Simulation summary

Compound; Symmetry; System; Method; Remark; Result
Ba₃LaY₃O₉; R3, #146; -; SevenNet-l3i5 (machine-learned potential); doubtful: the cell and its end members may not have kept one structure; ΔE_mix vs. R3 Ba₃Y₄O₉ and R3 Ba₃La₄O₉ 6.305 meV per atom
Fe₄CoAl; -; film, in (110) orientation,, with a thickness of about 8 Å; DFT-HSE06; -; magnetic moment per atom 2.2 μ_B/atom
tetragonal SrTiO3; I4/mcm; Co substituting for Ti, 1 in 8; DFT-r2SCAN; -; substitution energy 8.2 eV
RuCo₄Cu₉; P6̄m2, #187; Au(Cu) defect (site 3 of 5), 11.1% Au substitution; HSE12s; -; "average DOS within approximately ±0.4 eV of the Fermi level 0.378 states/eV per atom; spin polarization P close to the Fermi level -36.58 %; total magnetic moment per cell 10.67 Bohr magnetons; maximum spin magnetic moment on a single atom 2.341 Bohr magnetons"
KAgReBrCl₅; P1, #1; -; MACE-MPA-0 (machine-learned potential); -; "polycrystalline transverse sound velocity 0.889 km s⁻¹; θD from elastic constants 94.72 K"
Hf6TiC7; R-3m; neutral Hf vacancy (site 3 of 3), 42-atom cell; DFT-r2SCAN; -; average DOS within approximately ±0.4 eV of the Fermi level 0.261 states/eV per atom
Zr₂Si; I4/mcm, #140; Sb(Zr) defect, 1/16 substitution; DFT-r2SCAN; -; average DOS within approximately ±0.4 eV of the Fermi level 0.480 states/eV per atom
In₂Ir₂O₇; Fd3̄m, #227; -; DFT-PBEsol; -; "average DOS within approximately ±0.4 eV of the Fermi level 0.619 states/eV per atom; GH 92.03 GPa; Hill-averaged Young's modulus 240.0 GPa; stiffness matrix element C11 333.2 GPa; stiffness matrix element C12 139.1 GPa; stiffness matrix element C44 88.84 GPa"